First-principles data

| Formula | Symmetry | System | Theory | Remark | Result |
|---|---|---|---|---|---|
| amorphous InGaZnO4 | - | O atom (neighbours Ga at 1.85 Å (which has 4 O), Ga at 1.86 Å (4 O), Zn at 2.00 Å (4 O); 2.83 Å from the defect) at an O vacancy (charge +2; the missing O was bonded to 1 In and 2 Ga; nearest metals In at 2.1 Å, Ga at 2.6 Å, Ga at 2.7 Å, Ga at 2.8 Å and Zn at 3.0 Å) | LAK on r2SCAN geometries | such values missed their lab check; a learned potential made the glass; includes a lasting rearrangement of the glass | C_Q(¹⁷O) 4.81 MHz; asymmetry ηQ of the quadrupole coupling tensor 0.80 |
| a free-standing (111) film of 3 cation layers cut from cubic (fluorite, Fm-3m) CeO2 | - | bare | PBEsol on r2SCAN+rVV10 geometries | not checked against measurements | surface energy γ (mean of both faces) 0.83 J m-2; energy relative to the bulk cubic (fluorite, Fm-3m) phase 439.5 meV per cation; absolute vacuum-level difference between the two surfaces 0.00 eV |
| the gas-phase dissociative ionization e⁻ + CoS2 → CoS⁺ + S + 2 e⁻ | - | - | B2GP-PLYP-D3(BJ)//ωB97X-D3(BJ) | not checked against measurements; a ground state's spin is unsure | thermochemical threshold Eth(0 K) 10.39 eV |
| gaseous W(CO)(NH3)⁻ | - | quartet, anion of: ammine(carbonyl)tungsten | ωB97X-D3(BJ) | - | Hirshfeld charge q(W) -0.45 e; q_Hirshfeld(CO) -0.50 e; Hirshfeld charge of the ammine ligand -0.05 e; Hirshfeld spin on W 3.08; carbonyl ligand Hirshfeld spin population 0.08; net Hirshfeld spin of the NH3 fragment -0.16 |
| amorphous In-Zn oxide (In:Zn = 1:1) | - | Zn atom (bonded to 4 O; 3.50 Å from the defect) at interstitial H (charge -1; as a hydroxyl; nearest metals Zn at 2.7 Å, In at 2.7 Å, In at 2.8 Å, Zn at 2.8 Å and In at 3.0 Å) | LAK on r2SCAN geometries | such values missed their lab check; a learned potential made the glass; it may ionize in a larger cell; metals trap two of the electrons, and in HSE06 such forms are almost never as stable as charge +1; includes a lasting rearrangement of the glass; the sign means little, as η is near 1 | ⁶⁷Zn quadrupolar coupling constant C_Q 22.1 MHz |
| silicon | - | complex formed by a single vacancy and substitutional Ga, charge 0, spin 1/2, about Cs symmetry, nucleus: Si with 3 Si at 2.37 to 2.44 Å, 3.73 Å from the atom with the most spin, mean of 2 alike | HSE | the isotropic part lacks core polarization | ²⁹Si A-tensor principal component of least magnitude -53.1 MHz; ²⁹Si hyperfine parameter A2 (principal values ordered by magnitude) -55.0 MHz; largest-magnitude principal component of A(²⁹Si) -66.1 MHz |
| zinc- and titanium-codoped wurtzite GaN, with 8.33% and 8.33% of cation sites occupied, respectively | - | (0001) film, 0% epitaxial strain, one Ga40Zn4Ti4N48 SQS supercell, single-domain state | GGA-PBEsol | the same calculation in r2SCAN+rVV10 missed its lab check | d33,eff of a clamped film along the film normal 2.57 pm/V |
| Mo(110) with an adatom | - | reaction Mo(hfac)* + Hhfac(g) → Mo(hfac)2* + 0.5 H2(g) at the added Mo atom (originally bonded to 4 Mo), 1.75 nm² surface cell | r2SCAN+rVV10 | not checked against measurements; a state may be metastable | ΔE_uptake of the ligand -4.54 eV |
| the gas-phase dissociative ionization e⁻ + Al(allyl) → Al + allyl⁺ + 2 e⁻ | - | - | r2SCAN-D4//ωB97X-D3(BJ) | not checked against measurements | thermochemical threshold Eth(0 K) 10.86 eV |
| gaseous GaCl2(OPh) | - | name: dichloro(phenoxo)gallium | ωB97M-V without VV10//ωB97X-D3(BJ) | - | molecular dipole moment 1.04 D |
| bare Cu(111) | - | surface Cu atom (bonded to 9 Cu, and to Si and I of the adsorbate; 0.1 Å above the adsorbate-free surface's top heavy atom; one of 2 alike) beside intact adsorbed SiH2I2, coverage 1.14 per nm² | PBEsol ΔSCF on r2SCAN+rVV10 geometries | its lab check passed, but had no case like this; partly dissociated, with a bond stretched by over 18%; at best metastable, as a reacted form is lower | copper 2p3/2 electron binding energy below the Fermi level after calibration against a single experimental peak 933.10 eV; ΔBE(Cu 2p3/2) vs. the substrate peak 0.29 eV |
| cubic calcium fluoride | Fm-3m | interstitial N atom | DD-RSH-CAM | a lower state may be missing; the host's gap may be too wide; this method missed its lab check | charge-state transition level (1+/0) referenced to the VBM 6.79 eV; donor ionization energy (1+/0) 6.55 eV; acceptor ionization energy (0/1-) 7.59 eV; charge-state transition level (0/1-) under the CBM 5.75 eV; charge-state transition level (1-/2-) referenced to the VBM 9.40 eV; charge-state transition level (1-/2-) under the CBM 3.94 eV |
| substitutional defect (CN)_S in an unsupported 2H-MoS2 monolayer | - | - | r2SCAN+rVV10 | not checked against measurements | formation energy when neutral (from graphite, N2 gas and α-S) 3.65 eV |
| tetragonal (P42/nmc) Hf0.5Zr0.5O2 with Sc on 12.5% of the cation sites and compensating vacancies on 3.12% of the O sites | - | clamped to the polar phase's (001) plane at -2% biaxial strain, in its own lowest orientation, one quasi-random Hf14Zr14Sc4O62 cell | GGA-PBEsol | the same calculation in r2SCAN+rVV10 missed its lab check | orientationally averaged static dielectric constant, clamped cell 42.0; out-of-plane static dielectric constant at fixed strain, with the fourfold axis along the film normal 21.1; lowest principal static dielectric constant at constant strain 21.1; intermediate principal static dielectric constant (strain-clamped) 43.4; highest principal component of the static clamped-strain permittivity 61.6 |
| amorphous indium gallium zinc oxide with an atomic ratio of In:Ga:Zn = 1:1:4 | - | Zn atom (bonded to 4 O; 2.76 Å from the defect) at interstitial H (charge -1; as a hydroxyl; nearest metals In at 2.5 Å, Zn at 2.7 Å, Zn at 2.7 Å, Zn at 2.7 Å and Zn at 2.7 Å) | r²SCAN | not checked against measurements; a learned potential made the glass; metals trap two of the electrons, and in HSE06 such forms are almost never as stable as charge +1; includes a lasting rearrangement of the glass; without the cell's charged background, about 0.2 eV higher per unit of positive charge; with the core hole its sign may differ | initial-state Zn 1s core-level binding energy shift relative to the Zn average in the defect-free film -0.20 eV; initial-state ΔBE(Zn 1s) vs. the same atom without the defect -0.47 eV |
| hydroxylated monoclinic HfO2(-111), with 2.3 terminal OH and 2.3 bridging OH per nm² | - | N atom (bonded to 2 C and Si, and to Hf of the surface) of intact adsorbed SiMe2(NMe2)2, coverage 0.76 per nm² | PBEsol ΔSCF on r2SCAN+rVV10 geometries | not checked against measurements | N 1s binding energy shift relative to N bonded to 2 C and one Si in gas-phase SiMe2(NMe2)2 0.36 eV |